Crystal; Symmetry; System; Functional; Remark; Result
gaseous YF; -; name: yttrium monofluoride; r2SCAN-D4//ωB97X-D3(BJ); "not checked against measurements; more diffuse functions might bind the anion more"; "electron affinity E(optimized neutral) − E(optimized anion) 0.71 eV; VDE of the anion 0.75 eV"
MoOCl4* → MoCl4* + O* on Mo(110) precovered with 10.7 O/nm²; -; 1.12 nm² of surface per periodic cell; harmonic transition-state theory on r2SCAN+rVV10//rev-vdW-DF2; "the same calculation in rev-vdW-DF2 missed its lab check on clean surfaces' barriers; the layer rearranges into a higher form than its reference, and a lower one may exist; a pose with a barely broken bond is lower; an adsorbed state may be short-lived; it may split as it lands; the layer has a lower arrangement that the search missed; the barrier may be far too high, as the path may not begin at the reactant's lowest pose; may be too fast, as any rise to the separated fragments isn't counted"; "log10 k_fwd (s⁻¹) at 200 °C 1.6; log10 k_fwd (s⁻¹) at 300 °C 3.4; log10 k_fwd (s⁻¹) at 400 °C 4.7"
low-density a-InGaZnO4 (ρ = 5.53 g/cm³); -; "O atom (neighbours Ga at 1.81 Å (which has 4 O), Zn at 2.11 Å (4 O), In at 2.24 Å (4 O), In at 2.49 Å (5 O); 2.14 Å from the defect) at an O vacancy (charge +2; the missing O was bonded to 2 In and 1 Ga; nearest metals In at 2.2 Å, Ga at 2.3 Å, In at 2.4 Å, In at 3.3 Å and Ga at 3.6 Å)"; r2SCAN ΔSCF; "not checked against measurements; a learned potential made the glass; without the cell's charged background, about 0.2 eV higher per unit of positive charge"; O 1s XPS binding energy shift vs. the mean over O atoms in the defect-free film 0.94 eV
uncharged aqueous species [Fe(CN)2(H2O)4]; -; "octahedral, quintet, ligand bound by 2 C; ligand, in any protonation state: cyanide"; B3LYP-D4/C-PCM with no outer waters; -; "O-H bond distance (most positive H) 0.971 Å; E_ZPE 290.5 kJ mol⁻¹; coordination number of the Fe center 6"
gaseous AlMe(CF3); -; name: methyl(trifluoromethyl)aluminium; binary-encounter-Bethe (BEB) theory on Hartree-Fock orbitals with an ωB97M-V threshold; not checked against measurements; "total ionization cross section at an incident electron energy of 8 eV 0.00121 Å²; total ionization cross section at an incident electron energy of 10 eV 0.329 Å²; total ionization cross section at an incident electron energy of 12 eV 0.647 Å²; total ionization cross section at an incident electron energy of 15 eV 1.25 Å²; total ionization cross section at an incident electron energy of 20 eV 2.87 Å²; total ionization cross section at an incident electron energy of 30 eV 5.90 Å²"
amorphous In2O3; -; "In atom (bonded to 6 O; 3.07 Å from the defect) at interstitial H (charge +1; as a hydroxyl; nearest metals In at 2.6 Å, In at 2.7 Å, In at 2.8 Å, In at 2.9 Å and In at 3.1 Å)"; r2SCAN; "not checked against measurements; a learned potential made the glass; without the cell's charged background, about 0.2 eV higher per unit of positive charge; with the core hole its sign may differ"; "initial-state In 1s core-level shift (CLS) from the mean In binding energy in the defect-free film 0.17 eV; defect-induced initial-state shift in the In 1s binding energy of the same atom 0.16 eV"
rock-salt phase of MgO; -; (001) film clamped to the lattice of TiN, space group Fm-3m, pseudocubic axes a ≤ b, single domain at 0 K and fixed strain; PBEsol; "not checked against measurements; functionals give different space groups; r2SCAN+rVV10 misses the rise in permittivity seen in real (Be,Mg)O films"; "effective dielectric constant perpendicular to the film plane over a ±1 MV/cm field range 10.2; field-induced polarization perpendicular to the film at 1 MV/cm 0.82 μC cm⁻²; stored energy density at an out-of-plane field of 1 MV/cm 0.41 J/cm³"
amorphous Si3N4 with NH2 and NH surface densities of 4.3 and 4.3 nm⁻²; -; etch step (*N)3Si(NH2) + H2O(g) → (*N)2Si(NH2)(OH) + *NH (H2O breaking the Si-N back bond), at the Si atom initially coordinated to four N atoms at 1.72, 1.75, 1.77 and 1.77 Å, breaking the 1.77 Å bond, 1.16 nm² supercell; r2SCAN+rVV10; "this method missed its lab check on barriers; a lower path may exist; its edge-sharing tetrahedra may be unusually reactive; one patch of a glass that a learned potential made; one site of one small amorphous model; the surface is metastable, as it has a lower form"; "E_act (adsorbed reactants → TS) 2.37 eV; TS energy relative to isolated reactants 1.64 eV; E_a,rev 0.84 eV"
thermal ALD of Ir on Ir(211) from Ir(acac)(CO)2, then N2H4; -; doses: 10 Pa for 2 s then 100 Pa for 10 s, with 5 s purges, acac: acetylacetonate; a mean-field microkinetic model on optB88-vdW//rev-vdW-DF2 (worse than guessing on published processes); "this model missed its lab check; every site acts as a step edge in the model; the precursor already loosens a ligand as it lands; the model has no sink for the precursor's carbon, so any that stays limits growth; no growth of Ir, with solid C favoured; that may be false, as this functional puts deposition too far uphill"; net growth per cycle of iridium at a deposition temperature of 100 °C 0.00 atoms/nm²
loss of neutral AsH3 from GaCl2(AsH3)⁻ to form GaCl2⁻ in the gas phase; -; -; ωB97M-V//ωB97X-D3(BJ); not checked against measurements; 0 K dissociation energy 0.16 eV
interstitial H in amorphous In-Ga oxide (In:Ga = 2:1); -; 180-atom sample no. 1; DD-PBE0; "a learned potential made the glass; the activation energy is too high, to judge by measurements"; activation energy for long-range migration out of the deepest trap site, charge +1 1.33 eV
Au3In; Pmmn, orthorhombic; axes labelled so that a is shorter than b; r2SCAN+SOC; not checked against measurements; "aa component of the squared intraband plasma frequency, (ħω_p,aa)² 74.0 eV²; ħ²ω_p² (Drude, E ∥ b) 58.1 eV²; square of the intraband plasma energy along the c axis 53.2 eV²"
the reaction CCHC(C)CHO* + O* → CCHC(C)CO* + OH* on Ru(10-11); -; -; optB88-vdW//rev-vdW-DF2; the same calculation in rev-vdW-DF2 missed its lab check; activation energy relative to the separately adsorbed reactants 1.66 eV
substitutional F on the O site in amorphous In-Zn-O (In:Zn = 5:1); -; O site, first coordination shell in the undefected structure: 2 Zn (1.86, 1.98 Å) + 1 In (2.04 Å); DD-PBE0; "a learned potential made the glass; not checked against measurements; one site in one model"; "incorporation energy of ½F2 into the O vacancy (initial charge 0, final charge +1, Fermi energy at the CBM, negative if exothermic) -3.47 eV; incorporation energy of ½F2 into the O vacancy (initial charge +2, final charge +1, Fermi energy at the CBM, negative if exothermic) -4.66 eV"
DB_N (Si–N–Si site) in the vicinity of the SiO2-on-Si3N4 interface; -; 4.4 Å deep in a-Si3N4, measured from interface 1; TASK; "one site in one model; shallow levels aren't counted"; "energetically favored charge state with the Fermi level at the top of the valence band of amorphous Si3N4 0.00 e; thermodynamically stable charge state for E_F at the a-Si3N4 CBM -1 e"
Si; -; O at an interstitial site complexed with substitutional Zn, charge -1, spin 1/2, about Cs symmetry, nucleus: Si with 4 Si at 2.36 to 2.37 Å, 3.87 Å from the atom with the most spin, mean of 2 alike; PBEsol on HSE06 geometries; -; Voronoi spin population of the atom 0.027 electrons
interstitial Ru in a-Si:H with 10 at.% H; -; q = +1, ensemble mean over amorphous models, lowest-energy site in each; r2SCAN; "a learned potential made the glass; an electronic state is unsure; charge or spin leaves the guest in some cells"; M_tot 1 μB
the gas-phase ion-pair formation e⁻ + SiH2(NHMe2) → SiH2⁻ + HNMe2⁺ + e⁻; -; -; r2SCAN-D4//ωB97X-D3(BJ); not checked against measurements; thermodynamic threshold energy at 0 K 8.10 eV
monoclinic (P21/c) HfO2 with Ti on 6.25% of the cation sites; -; clamped to the polar phase's (001) plane at 0% biaxial strain, in its own lowest orientation, one quasi-random Hf30Ti2O64 cell; r2SCAN+rVV10; -; "angle between the a and c axes of the monoclinic cell (β) 98.7 deg; volume/cation 33.72 Å3; mean of the two in-plane normal stresses (positive in tension) -0.3 GPa"
gaseous MoCl3(NCMe)2; -; name: bis(acetonitrile)trichloromolybdenum; binary-encounter-Bethe (BEB) theory on Hartree-Fock orbitals with an ωB97M-V threshold; "not checked against measurements; Hartree-Fock's electronic state may differ from DFT's"; "total ionization cross section at an incident electron energy of 8 eV 0.186 Å²; total ionization cross section at an incident electron energy of 10 eV 0.486 Å²; total ionization cross section at an incident electron energy of 12 eV 1.64 Å²; total ionization cross section at an incident electron energy of 15 eV 4.98 Å²; total ionization cross section at an incident electron energy of 20 eV 10.8 Å²; total ionization cross section at an incident electron energy of 30 eV 19.1 Å²"
gas-phase dissociative electron attachment e⁻ + SiH3Et → SiH2Et⁻ + H; -; -; ωB97M-V//ωB97X-D3(BJ); not checked against measurements; thermodynamic threshold energy at 0 K 2.69 eV
post-reactive complex for WOF4 + Al(CH3)3 → WO(CH3)F3 + Al(CH3)2F (ligand exchange, gas phase); -; calculated as a singlet; ωB97M-V//ωB97X-D3(BJ) (ωB97X-V for some structures); not checked against measurements; relative enthalpy at 298 K (vs. separated reactants) -189.9 kJ mol⁻¹
antiparallel ZrSe2 homobilayer with the stacking sequence AbC AcB; -; ε_xx = ε_yy = +2%, atomic planes listed from the bottom, A/B/C for anions and a/b/c for cations; HSE06 on r2SCAN+rVV10 geometries; not checked against measurements; "Γ-point valence band edge referenced to the upper vacuum level -6.318 eV; VBM weight on layer 1 from the bottom 67 %; VBM weight on layer 2 from the bottom 33 %; vacuum-aligned CBM at M (top-side vacuum reference) -4.931 eV; projected weight of the lowest-energy conduction band state on layer 1 from the bottom 13 %; projected weight of the lowest-energy conduction band state on layer 2 from the bottom 87 %"
Ga-Zn-O in the amorphous phase (Ga:Zn at. ratio 1:1); -; "Zn atom (with a share of the trapped electrons; neighbours O at 1.99, 2.02 and 2.02 Å; nearest metal Ga at 2.62 Å; 1.97 Å from the defect) at an O vacancy holding one H (charge -1; as H on metal; the missing O was bonded to 1 Ga and 3 Zn; nearest metals Ga at 1.5 Å, Zn at 1.7 Å, Zn at 1.8 Å, Zn at 2.0 Å and Ga at 3.3 Å)"; HSE06 ΔSCF on r2SCAN geometries; "not checked against measurements; a learned potential made the glass; metals trap two of the electrons, and in HSE06 such forms are almost never as stable as charge +1; without the cell's charged background, about 0.2 eV higher per unit of positive charge"; Zn 2p XPS binding energy shift vs. the mean over Zn atoms in the defect-free film 0.29 eV
amorphous InGaZnO_x (In/Ga/Zn molar ratio 1/1/2); -; "In atom (bonded to 6 O; 3.97 Å from the defect) at an O vacancy holding one H (charge +1; as H on metal; the missing O was bonded to 3 In and 1 Zn; nearest metals Zn at 1.9 Å, In at 2.2 Å, In at 2.3 Å, In at 2.7 Å and Zn at 3.6 Å)"; r2SCAN; "not checked against measurements; a learned potential made the glass; includes a lasting rearrangement of the glass; without the cell's charged background, about 0.2 eV higher per unit of positive charge; with the core hole its sign may differ"; "initial-state In 1s core-level shift (CLS) from the mean In binding energy in the defect-free film -0.22 eV; defect-induced initial-state shift in the In 1s binding energy of the same atom -0.05 eV"
bare MgO(100); -; N atom (bonded to 3 H, and to Mg of the surface) of intact adsorbed NH3, coverage 0.71 per nm²; r2SCAN ΔSCF on r2SCAN+rVV10 geometries; -; nitrogen 1s ionisation energy referred to the adsorbate-free surface's vacuum level after calibration against a single measured line 405.31 eV
Σ9 (114)[1-10] symmetric tilt grain boundary in diamond-cubic Ge; -; -; HSE06; "not checked against measurements; a lower structure may exist; may depend on the cell's size; the boundary is a wide layer"; work of separation, W_sep 1.99 J/m2
gaseous SnFI3; -; name: fluorotriiodotin; ωB97M-V//ωB97X-D3(BJ); -; "I 5p character of the excess-electron orbital in the relaxed anion 58 %; Sn 5s character of the excess-electron orbital in the relaxed anion 30 %; Sn 5p character of the excess-electron orbital in the relaxed anion 6 %; RMS radius of the excess-electron orbital in the relaxed anion 2.9 Å"
amorphous SiO2 surface with 4.1 OH groups per nm²; -; "band of the Mo-Cl stretch of Cl bonded to Mo (mixed with the skeletal bend at Mo bonded to three Cl and two O; one mode per cell) at the reacting site after the step O-H* + O-MoCl4* → (O)2MoCl3* + HCl (earlier: MoCl5 binds at O-H and loses Cl as HCl), cell covering 1.5 square nanometres"; r2SCAN+rVV10; "one small patch, and a learned potential made the glass; the product may have lower forms; less sure, as it couples to atoms that were held"; contribution of the assigned motion to the band 72 %
BAs; F-43m, cubic; glide on (111) with slip vector 1/2[1-10], shuffle plane, n-type with a carrier density of 10×10²⁰ cm⁻³; r2SCAN; -; Burgers vector magnitude of the slip 3.383 Å
Si–Sc pair (neutral atoms, isolated); -; most stable electronic state found, plus sign indicates excess positive charge on the Sc side; scalar-relativistic r2SCAN; -; "dipole moment at R = 1 Å 3.44 D; dipole moment at R = 1.1 Å 3.73 D; dipole moment at R = 1.2 Å 2.11 D; dipole moment at R = 1.3 Å 2.13 D; dipole moment at R = 1.4 Å 1.90 D; dipole moment at R = 1.5 Å 1.19 D"
hydrogenated amorphous SiCN with 39 atomic percent hydrogen (simulated as Si36N22C28H54); -; reaction Si-CH3 + H2O → Si-OH + CH4 of one molecule with one Si-CH3 bond, one bond chosen as representative, 1.87 Å long, coordination 2 N + 2 C at the attacked Si and 3 H + 1 Si at the leaving C, angles to the bond at that C 110°, 111°, 113°; PBE0-D3(BJ) on r2SCAN+rVV10 geometries; "not checked against measurements; the glass is a bond-switching model"; E(pre-reaction complex) − E(empty glass) − E(free molecule) -0.64 eV